We ran r2SCAN on r2SCAN+rVV10 geometries on a surface Ir atom (bonded to 9 Ir, and to O of the adsorbate; 1.2 Å below the adsorbate-free surface's top heavy atom) beside reacted AlMe2(OiPr) (split into C4H10AlO (on Ir and O) and CH3 (on O)) on 0.25 ML O(fcc)/Ir(111)-(2×2) (adsorption density 0.98 nm⁻²) (remark: other products may be lower) and found that its ground-state QTAIM charge of Ir is 0.17 e and its Bader charge on Ir in the core-hole state, including the charge of the hole is 0.00 e.
When thermal ALD of Ru on Ru(0001) from Ru3(CO)12, then O2, then CH3OH (doses: 10 Pa for 2 s then 100 Pa for 10 s then 100 Pa for 10 s, with 5 s purges) is calculated with a mean-field microkinetic model on optB88-vdW//rev-vdW-DF2 (worse than guessing on published processes) (remark: this model missed its lab check; the model has no sink for the precursor's carbon, so any that stays limits growth; no sign that the precursor is stable), the upper bound of the ALD temperature window, 50–400 °C scan is 75 °C.
We ran HSE06 on Sc-doped monoclinic Hf$_{0.5}$Zr$_{0.5}$O$_2$ (P21/c) with 6.25% of cation sites doped, charge-compensating O vacancies on 1.56% of O sites and uncompensated O vacancies on a further 1.56% (zero stress, one Hf$_{15}$Zr$_{15}$Sc$_2$O$_{62}$ special quasirandom structure (SQS)) (remark: not checked against measurements) and found that its calculated VBM–CBM gap (counting any defect levels) is 2.34 eV.
We ran HSE06 on near-interface oxygen vacancy in a-SiO$_2$/a-InGaZnO$_4$ (within non-crystalline InGaZnO$_4$, 1.2 Å from interface no. 2) (remark: one site in one model; shallow levels aren't counted; includes a wider rearrangement of the stack; a lower structure may be missing) and found that its thermodynamically stable charge state with E$_F$ at the valence band maximum of amorphous InGaZnO$_4$ is 2 e and its stable charge state with the Fermi level at the conduction band minimum of a-InGaZnO$_4$ is 0.00 e.
When MoNiP2 (P63/mmc) (r2SCAN structure) is calculated with r2SCAN + SOC, the product of bulk resistivity and electron mean free path for current along a, with constant mean free path is 21.2 ×10⁻¹⁶ Ω m², the resistivity–mean free path product for transport along c, constant-λ approximation is 20.7 ×10⁻¹⁶ Ω m² and the ρλ product (constant mean free path, from the direction-averaged conductivity) is 21.0 ×10⁻¹⁶ Ω m².
We ran r²SCAN on a Zn atom (neighbours O at 1.90, 1.92 and 1.94 Å; nearest metal Ga at 2.69 Å; 5.12 Å from the defect) at an O vacancy holding one H (charge 0; as H on metal; the missing O was bonded to 3 In and 1 Ga; nearest metals In at 2.2 Å, Ga at 2.5 Å, In at 2.7 Å, In at 2.9 Å and Zn at 3.4 Å) in a-In–Ga–Zn–O with cation ratio In:Ga:Zn = 5:1:6 (remark: not checked against measurements; a learned potential made the glass; it may ionize in a larger cell; the isotropic part lacks core polarization; this form is never the stable one in HSE06) and found that its ⁶⁷Zn Fermi contact coupling constant is 136 MHz, its principal ⁶⁷Zn hyperfine coupling constant of smallest magnitude is 124 MHz, its principal ⁶⁷Zn HFCC (middle in magnitude) is 127 MHz and its ⁶⁷Zn hyperfine coupling A$_{zz}$ (largest-magnitude principal value) is 157 MHz.
We ran rev-vdW-DF2 on the dissociation step *CHNH → *CH + *NH on the (100) facet of CoSi terminated by both Co and Si (remark: not checked against measurements) and found that its reaction energy with each species adsorbed separately is -0.03 eV.
We ran HSE06 (partly with r2SCAN force constants) + T-matrix and Boltzmann transport on Se$_{O}$ in wurtzite ZnO (P6$_3$mc) (BTE-RTA at 300 K, neutral defect density of 1e20 cm^-3) (remark: the same calculation in r2SCAN missed its lab check) and found that its phonon frequency at 50% thermal conductivity accumulation is 1.8 THz and its cutoff phonon mean free path for 50% accumulation of κ$_{lat}$ is 110 nm.